We ran LDA on B33 NiTi [Cmcm] and found that its electronic DOS in a window of about ±0.2 eV centered on the Fermi energy is 0.713 states/eV per atom and its Fermi velocity averaged over the Fermi surface is 2.092 10⁵ m/s. When Ba2Zn4Al2SiGe [Amm2] (-2.25% uniaxial strain along [001]) is calculated with HSE06, the electronic DOS in a window of about ±0.2 eV centered on the Fermi energy is 0.323 states/eV per atom.